Relaxed structures from a DFT study of one Sc atom on free-standing monolayer 1T-ZrS2 with two S vacancies, one in each face and as close as they can be

They can include metastable forms and reference structures, such as a clean host or a free molecule. Learned potentials proposed many of the starting structures, and made any amorphous part.

A slab (S30ScZr16, net moment 1 μB), relaxed in r2SCAN+rVV10:
47
Lattice="14.7135 0 0 -7.3568 12.7423 0 0 0 17" pbc="T T F"
S 0.778 2.657 6.594
S 4.79 2.769 6.625
S -4.669 12.091 6.594
S 11.934 2.66 6.846
S -0.989 5.832 6.765
S 2.774 5.84 6.753
S -2.803 8.973 6.765
S 0.903 9.019 6.802
S 8.269 9.009 6.846
S -0.915 12.228 6.752
S 8.351 2.693 6.863
S 10.093 5.829 6.862
S 6.505 5.889 6.863
S 4.599 9.094 6.923
S 2.817 12.182 6.923
Zr 2.815 1.627 7.608
Zr 0.879 4.842 8.134
Zr -2.726 11.086 8.133
Zr 6.496 1.647 8.213
Zr -0.936 1.813 8.231
Zr 4.672 4.806 8.214
Zr 2.709 7.883 8.231
Zr -0.944 7.952 8.23
Zr -6.257 11.029 8.23
Zr 0.823 11.15 8.231
Zr 11.907 4.828 8.316
Zr 10.132 7.901 8.316
Zr 10.116 1.602 8.352
Zr 8.299 4.794 8.415
Zr 6.443 7.964 8.352
Zr 4.324 10.994 8.533
S 4.42 0.586 9.54
S 2.715 3.54 9.541
S 12.143 0.507 9.631
S 6.508 10.266 9.631
S 8.227 0.527 9.724
S 6.38 3.686 9.737
S 0.89 6.846 9.679
S 4.568 6.866 9.725
S -0.986 10.095 9.679
S -0.806 3.683 9.76
S 10.147 3.703 9.825
S -2.722 6.926 9.772
S 8.278 6.939 9.825
S -4.572 10.207 9.76
S 2.604 10.001 9.857
Sc 2.24 1.296 10.406

A slab (S30ScZr16, net moment 1 μB), relaxed in r2SCAN+rVV10:
47
Lattice="14.7135 0 0 -7.3568 12.7423 0 0 0 17" pbc="T T F"
S 0.9 2.701 6.5
S 4.683 2.731 6.749
S 11.904 2.699 6.747
S -0.951 5.876 6.716
S 2.83 5.886 6.734
S 10.08 5.823 6.824
S -2.805 9.014 6.822
S 0.924 9.044 6.822
S -4.704 12.146 6.788
S -0.935 12.236 6.801
S 8.289 2.647 6.872
S 6.474 5.876 6.884
S 8.258 9.025 6.88
S 2.828 12.145 6.917
S 4.619 9.098 6.958
Zr 2.736 1.66 7.913
Zr -0.852 1.836 8.079
Zr 0.935 4.763 8.115
Zr -2.705 4.751 8.241
Zr -0.919 7.906 8.19
Zr 2.692 7.853 8.229
Zr -2.731 11.163 8.233
Zr 6.432 1.635 8.322
Zr 10.16 1.611 8.279
Zr 4.577 4.766 8.272
Zr 10.185 7.827 8.282
Zr -6.273 10.94 8.335
Zr 0.823 11.167 8.265
Zr 8.296 4.752 8.357
Zr 6.41 7.887 8.381
Zr 4.336 10.992 8.563
S 12.224 0.529 9.539
S 4.418 0.572 9.601
S 8.277 0.53 9.72
S 2.745 3.646 9.701
S -0.87 3.733 9.747
S 0.894 6.831 9.679
S -2.716 6.905 9.732
S -0.961 10.082 9.687
S 6.488 10.218 9.706
S 6.416 3.698 9.772
S 10.167 3.68 9.762
S 4.548 6.896 9.763
S 8.302 6.891 9.786
S -4.565 10.095 9.782
S 2.599 10.008 9.862
Sc 0.923 2.295 10.5

A slab (S30ScZr16, net moment 1 μB), relaxed in r2SCAN+rVV10:
47
Lattice="14.7135 0 0 -7.3568 12.7423 0 0 0 17" pbc="T T F"
S 0.925 2.621 6.693
S 4.743 2.74 6.704
S 11.862 2.68 6.749
S -0.935 5.829 6.741
S -2.779 9.021 6.741
S -4.625 12.235 6.694
S 10.109 5.838 6.814
S 2.83 5.857 6.768
S 8.253 8.936 6.75
S 0.947 9.043 6.76
S 4.628 9.105 6.847
S 2.841 12.201 6.847
S -0.872 12.269 6.766
S 8.298 2.688 6.853
S 6.475 5.845 6.854
Zr 2.973 1.719 7.955
Zr -0.97 1.831 8.057
Zr -6.257 10.99 8.06
Zr 0.947 4.844 8.157
Zr 2.746 7.944 8.202
Zr -0.922 7.966 8.164
Zr -2.692 11.146 8.157
Zr 0.893 11.153 8.199
Zr 6.537 1.609 8.306
Zr 10.11 1.61 8.303
Zr 11.919 4.828 8.256
Zr 4.659 4.862 8.306
Zr 10.139 7.911 8.255
Zr 6.447 7.957 8.303
Zr 8.3 4.795 8.363
Zr 4.401 11.038 8.444
S 4.501 0.562 9.583
S 2.733 3.62 9.582
S 0.901 6.885 9.644
S -0.944 10.085 9.643
S 8.27 0.5 9.747
S 12.074 0.571 9.693
S -0.836 3.653 9.661
S -2.713 6.93 9.698
S 4.566 6.915 9.748
S -4.611 10.194 9.663
S 6.529 10.176 9.692
S 6.442 3.722 9.758
S 10.168 3.729 9.772
S 8.312 6.945 9.772
S 2.686 10.05 9.81
Sc 6.929 12.499 10.307

A slab (S30ScZr16, net moment 1 μB), relaxed in r2SCAN+rVV10:
47
Lattice="14.7135 0 0 -7.3568 12.7423 0 0 0 17" pbc="T T F"
S -0.887 5.784 6.468
S 2.796 5.805 6.513
S 10.144 5.837 6.513
S 6.484 5.852 6.503
S 0.975 9.026 6.513
S 0.975 2.528 6.612
S 4.55 2.594 6.63
S 8.289 2.61 6.555
S 12.041 2.58 6.565
S -2.723 9.128 6.612
S 4.651 9.083 6.565
S 8.282 9.11 6.559
S -0.938 12.124 6.644
S 2.873 12.192 6.556
Zr 0.933 4.796 7.939
Zr 4.708 4.844 7.938
Zr -0.846 7.862 7.885
Zr 2.838 7.952 7.927
Zr 6.501 1.57 8.024
Zr 10.152 1.567 8.015
Zr 11.941 4.734 7.976
Zr 8.313 4.773 7.973
Zr 10.128 7.935 7.981
Zr 6.466 7.973 8.032
Zr 1.081 11.142 7.968
Zr -0.901 1.627 8.12
Zr 2.792 1.837 8.243
Zr 8.085 10.932 8.223
Zr 4.58 11.098 8.151
Zr -2.441 10.977 8.293
S 4.567 0.463 9.429
S 6.475 3.711 9.432
S 10.153 3.725 9.442
S -2.699 6.885 9.377
S 0.947 6.872 9.381
S 8.345 6.875 9.447
S -4.598 10.126 9.434
S 8.3 0.488 9.469
S -0.883 3.702 9.48
S 4.597 6.858 9.453
S 2.792 10.016 9.525
S 1.018 0.5 9.552
S 11.886 0.577 9.606
S 2.765 3.832 9.551
S -0.723 9.945 9.559
S 6.38 9.922 9.725
Sc 6.437 12.194 10.532

A slab (S30ScZr16, net moment 1 μB), relaxed in r2SCAN+rVV10:
47
Lattice="14.7135 0 0 -7.3568 12.7423 0 0 0 17" pbc="T T F"
S 0.94 2.927 6.297
S 4.705 2.7 6.399
S 11.974 2.693 6.389
S 2.801 12.206 6.419
S 8.27 2.66 6.539
S -0.953 5.92 6.474
S 2.874 5.89 6.455
S 4.722 8.912 6.514
S 0.936 8.995 6.55
S 6.542 5.826 6.556
S 10.082 5.859 6.604
S -0.963 12.136 6.617
S -2.804 9.103 6.733
S 8.339 9.083 6.81
S 0.981 0.081 7.622
Zr -0.875 1.903 7.733
Zr 2.841 1.936 7.746
Zr 10.085 1.618 7.892
Zr 0.986 4.922 7.872
Zr 2.808 7.919 7.946
Zr 4.415 10.957 7.868
Zr 1.004 11.154 7.897
Zr 6.446 1.6 8.007
Zr -2.767 4.822 7.981
Zr 4.688 4.839 7.983
Zr -0.848 7.9 8.002
Zr 8.296 4.76 8.092
Zr 6.424 7.805 8.125
Zr 10.172 7.819 8.197
Zr -2.468 10.992 8.301
Zr 8.262 10.631 8.632
S 4.344 0.544 9.225
S 12.228 0.496 9.224
S 8.351 0.527 9.423
S 10.209 3.621 9.443
S -0.821 3.687 9.357
S 2.727 3.718 9.37
S 6.427 3.662 9.496
S -2.633 6.822 9.533
S 0.964 6.92 9.454
S 4.552 6.852 9.524
S 2.731 10.043 9.527
S 8.29 6.816 9.63
S -0.722 10.048 9.603
S -4.44 10 9.781
S 6.196 10.008 9.799
Sc 4.364 11.379 10.703

A slab (S30ScZr16, net moment 1 μB), relaxed in r2SCAN+rVV10:
47
Lattice="14.7135 0 0 -7.3568 12.7423 0 0 0 17" pbc="T T F"
S 1.889 12.54 6.071
S 11.984 2.783 6.474
S 1.067 2.82 6.646
S 8.048 2.833 6.755
S -0.814 5.959 6.774
S 4.555 2.776 6.89
S 2.971 5.966 6.887
S 1.22 9.127 6.943
S -1.372 12.279 6.878
S 10.107 5.947 6.982
S 6.575 5.961 7.159
S -2.77 9.092 7.171
Zr 3.251 10.838 7.202
S 5.061 9.153 7.612
S 8.398 9.17 7.627
Zr 10.001 1.567 7.706
Zr -0.881 1.876 7.857
Zr -2.705 4.794 8.18
Zr 1.004 4.937 8.188
Zr 0.603 11.345 8.199
Zr 6.383 1.65 8.316
Zr 2.795 1.897 8.336
Zr -0.713 8.01 8.31
S 12.028 0.002 8.434
Zr 8.371 4.714 8.482
Zr 4.721 4.833 8.496
Zr 2.947 7.868 8.514
S 0.903 0.109 8.572
Zr -4.36 7.792 8.714
Zr -2.463 11.044 8.772
Zr 6.636 7.696 8.989
S 8.419 0.676 9.527
S 10.306 3.452 9.533
Zr 8.537 10.605 9.525
S -0.824 3.554 9.569
S 2.615 10.277 9.665
Sc 4.981 10.635 9.66
S 4.391 0.597 9.762
S 2.697 3.758 9.829
S -2.425 6.712 9.839
S 0.998 6.864 9.808
S 6.476 3.648 9.92
S -0.715 9.973 9.992
S 8.58 6.608 10.188
S 4.593 6.784 10.172
S -4.125 9.845 10.443
S 6.812 9.648 10.929

A slab (S30ScZr16, net moment 1 μB), relaxed in r2SCAN+rVV10:
47
Lattice="14.7135 0 0 -7.3568 12.7423 0 0 0 17" pbc="T T F"
S 0.809 3.003 6.512
S 4.7 2.609 6.736
S 11.836 2.756 6.793
S 2.88 5.978 6.82
S 8.409 2.708 6.892
S -0.961 5.982 6.919
Sc 6.69 10.626 6.948
S 6.571 5.916 6.959
S 10.129 5.882 7.031
S 0.947 9.042 7.055
S 4.693 9.189 7.145
S 2.832 12.167 7.061
S 8.512 9.087 7.249
S -2.726 8.997 7.261
S -1.106 12.114 7.254
S -6.737 12.737 7.428
Zr 2.648 1.9 7.796
Zr -1.006 1.916 8.023
Zr 6.697 1.674 8.195
Zr 1.003 4.956 8.186
Zr 4.649 4.819 8.27
Zr -2.772 4.903 8.426
Zr 10.18 1.591 8.479
Zr 8.358 4.803 8.512
Zr 2.861 7.98 8.462
Zr 0.913 11.099 8.51
Zr 6.52 7.843 8.563
Zr -0.766 7.885 8.58
Zr -4.508 7.878 8.748
Zr 4.277 11.181 8.829
Zr -2.491 10.793 8.901
Zr -5.853 10.875 9.025
S 3.325 0.011 9.304
S 2.735 3.542 9.565
S 12.254 0.678 9.699
S -0.759 3.667 9.659
S 6.566 10.321 9.661
S 6.401 3.611 9.752
S 8.257 0.611 9.86
S 10.201 3.723 9.907
S 1.083 6.799 9.892
S 4.622 6.787 9.893
S -2.545 6.737 10.067
S 8.262 6.753 10.079
S 2.64 9.963 10.111
S -0.661 9.969 10.225
S -4.224 9.71 10.488

A slab (S30ScZr16, net moment 1 μB), relaxed in r2SCAN+rVV10:
47
Lattice="14.7135 0 0 -7.3568 12.7423 0 0 0 17" pbc="T T F"
S 0.861 2.981 6.479
Sc 6.65 10.684 6.538
S 4.676 2.74 6.579
S 8.157 2.723 6.807
S -1.009 5.989 6.833
S 2.849 6.011 6.769
S 11.903 2.603 6.864
S 6.494 5.952 6.924
S 10.074 5.945 7.02
S 0.975 9.113 6.968
S -0.906 12.066 7.045
S -2.842 9.111 7.138
S 4.756 9.183 7.082
S 8.296 9.141 7.328
S 3.135 12.209 7.341
S -6.415 12.647 7.284
Zr 2.783 1.871 7.772
Zr -0.82 1.854 7.999
Zr 0.986 4.982 8.096
Zr 9.806 1.734 8.214
Zr 4.651 4.878 8.244
Zr 6.305 1.565 8.279
Zr -2.812 4.876 8.347
Zr -0.831 7.968 8.379
Zr 2.843 8.017 8.427
Zr 8.209 4.876 8.462
Zr 1.094 11.145 8.475
Zr 6.423 7.886 8.646
Zr 10.093 7.979 8.688
Zr -2.503 10.989 8.704
Zr 4.687 10.917 8.974
Zr 7.982 10.92 9.22
S 4.146 0.559 9.406
S 2.664 3.602 9.476
S -0.797 3.669 9.584
S 6.318 3.66 9.739
S 13.498 0.091 9.766
S 8.207 0.61 9.789
S 10.137 3.65 9.76
S 0.945 6.836 9.784
S 4.469 6.704 9.9
S -2.633 6.811 9.907
S -0.757 10.029 10.027
S 8.316 6.736 10.089
S 2.672 9.954 10.098
S -4.517 10.105 10.124
S 6.309 9.65 10.521

A slab (S30ScZr16, net moment 1 μB), relaxed in r2SCAN+rVV10:
47
Lattice="14.7135 0 0 -7.3568 12.7423 0 0 0 17" pbc="T T F"
S 1.871 12.493 6.256
S 11.973 2.836 6.595
S 1.03 2.728 6.757
S 8.028 2.822 6.897
S -0.835 5.944 6.861
S 4.518 2.711 7.016
S 2.931 5.93 7.022
S 1.172 9.106 7.016
S -1.366 12.208 7.095
S 10.042 6.023 7.152
S 6.532 5.955 7.264
S 5.022 8.981 7.32
S -2.778 9.136 7.343
Zr 3.301 10.817 7.352
Zr 9.985 1.56 7.831
S 8.41 9.436 7.875
Zr -0.932 1.863 8
Zr -2.766 4.863 8.258
Zr 0.986 4.907 8.276
Sc 6.381 10.901 8.311
Zr -0.744 7.966 8.416
Zr 0.658 11.298 8.422
S 4.681 12.721 8.395
Zr 6.376 1.59 8.463
Zr 2.76 1.816 8.468
Zr 8.341 4.727 8.601
Zr 4.697 4.787 8.572
Zr 2.938 7.937 8.637
S 0.8 0.07 8.934
Zr -4.396 7.927 8.902
Zr 6.549 7.769 9.039
Zr -2.426 10.997 9.019
S 10.286 3.478 9.633
S 8.439 0.68 9.682
S -0.863 3.574 9.66
S 2.753 10.244 9.693
S 4.362 0.557 9.945
S 2.668 3.709 9.917
S 1.012 6.814 9.883
S 6.452 3.644 10.015
S -2.451 6.687 9.976
S -0.613 9.874 10.15
Zr -6.034 10.631 10.051
S 4.581 6.773 10.237
S 8.456 6.678 10.263
S 6.436 9.902 10.624
S -3.927 9.687 10.744

A slab (S30ScZr16, net moment 1 μB), relaxed in r2SCAN+rVV10:
47
Lattice="14.7135 0 0 -7.3568 12.7423 0 0 0 17" pbc="T T F"
Sc 6.641 10.077 6.418
S 0.857 2.799 7.073
S 4.913 2.817 7.055
S 8.566 2.73 7.29
S 11.974 2.71 7.321
S 2.889 5.948 7.303
S 4.692 9.04 7.348
S -0.892 5.93 7.417
S 6.642 5.925 7.36
S 8.487 8.92 7.39
S 10.237 5.831 7.451
S 0.991 9.09 7.45
S 2.904 12.206 7.468
S 6.745 12.245 7.46
S -2.692 9.022 7.565
S -1.1 12.22 7.689
Zr 2.889 2.139 8.152
Zr 6.794 1.783 8.546
Zr -0.988 1.773 8.622
Zr 1.014 4.982 8.731
Zr 4.777 4.999 8.738
Zr 10.269 1.58 8.942
Zr 8.423 4.891 8.927
Zr 2.925 8.039 8.88
Zr 6.546 7.994 8.919
Zr 1.079 11.133 8.904
Zr 4.79 11.124 8.927
Zr -2.688 4.906 8.968
Zr -0.744 7.943 8.989
Zr 10.122 7.912 9.038
Zr -2.637 10.832 9.143
Zr 8.327 10.791 9.064
S -4.557 12.647 9.059
S 2.896 3.615 10.026
S 8.311 0.642 10.233
S 6.465 3.629 10.162
S -0.722 3.667 10.194
S 12.185 0.633 10.283
S 10.23 3.719 10.342
S 1.115 6.877 10.362
S 4.661 6.865 10.353
S 2.865 10.149 10.365
S 8.3 6.794 10.473
S -2.602 6.873 10.456
S -0.751 10.095 10.491
S 6.506 10.069 10.53
S -4.513 9.899 10.582

A slab (S30ScZr16, net moment 1 μB), relaxed in r2SCAN+rVV10:
47
Lattice="14.7135 0 0 -7.3568 12.7423 0 0 0 17" pbc="T T F"
S 0.89 2.855 6.495
Sc 6.684 10.747 6.604
S 4.719 2.701 6.658
S 11.9 2.678 6.745
S -0.977 5.948 6.723
S 2.9 5.95 6.708
S 0.998 9.051 6.82
S 8.319 2.618 6.914
S 10.068 5.891 6.928
S 6.558 5.95 6.913
S -2.828 9.094 7.027
S -0.934 12.105 6.972
S 4.806 9.189 7.082
S 3.047 12.134 7.096
S 8.323 9.098 7.239
S -6.557 12.687 7.791
Zr 2.792 1.905 7.878
Zr 0.989 4.959 8.013
Zr -0.955 1.887 8.053
Zr 4.706 4.871 8.235
Zr 6.465 1.567 8.294
Zr -2.806 4.88 8.266
Zr -0.82 7.929 8.258
Zr 2.854 7.992 8.317
Zr 1.045 11.094 8.281
Zr 10.094 1.586 8.381
Zr 8.272 4.791 8.436
Zr 10.131 7.906 8.572
Zr -2.494 10.942 8.624
Zr 6.465 7.846 8.651
Zr 4.6 11.031 8.933
Zr 8.158 10.648 9.24
S 4.233 0.524 9.409
S 2.698 3.653 9.516
S -0.768 3.725 9.57
S 12.284 0.651 9.705
S 0.978 6.826 9.677
S 8.295 0.516 9.774
S 6.368 3.636 9.76
S 10.221 3.697 9.774
S -2.58 6.811 9.819
S 4.487 6.763 9.857
S 2.633 9.948 9.947
S -0.726 9.994 9.91
S 8.344 6.72 10.037
S -4.367 9.948 10.137
S 6.256 9.838 10.505

A slab (S30Zr16, net moment 2 μB), relaxed in r2SCAN+rVV10:
46
Lattice="14.7135 0 0 -7.3568 12.7423 0 0 0 17" pbc="T T F"
S 1.039 3.029 6.543
S 11.938 2.586 6.837
S 4.751 2.753 6.783
S 8.193 2.71 6.913
S -0.994 5.974 6.868
S 2.871 5.989 6.935
S 6.492 5.906 7.071
S 10.043 5.939 7.066
S 0.954 9.066 7.069
S -0.958 12.129 7.119
S -2.859 9.137 7.182
S 4.681 9.071 7.292
S 3.039 12.123 7.343
S 8.162 9.178 7.391
S 1.283 0.025 7.524
Zr -0.709 1.845 7.905
Zr 2.863 1.926 8.029
Zr 9.905 1.708 8.242
Zr 0.939 4.939 8.228
Zr -2.762 4.822 8.342
Zr 4.655 4.849 8.435
Zr -0.899 7.94 8.44
Zr 6.384 1.594 8.462
Zr 0.965 11.152 8.537
Zr 8.249 4.809 8.56
Zr 2.696 7.9 8.563
Zr 10.112 7.929 8.659
Zr 6.411 7.81 8.771
Zr -2.554 11.04 8.755
Zr 4.486 10.821 8.97
Zr 8.057 10.903 9.095
S 6.063 12.724 9.479
S -0.813 3.57 9.609
S 4.311 0.624 9.655
S 2.669 3.677 9.707
S 10.209 3.611 9.816
S 8.31 0.618 9.878
S 6.397 3.681 9.929
S -2.692 6.811 9.935
S 0.857 6.842 9.927
S 4.479 6.757 10.064
S 8.344 6.775 10.132
S -0.842 10.037 10.087
S 2.598 9.994 10.216
S -4.589 10.165 10.161
S 6.309 9.717 10.457
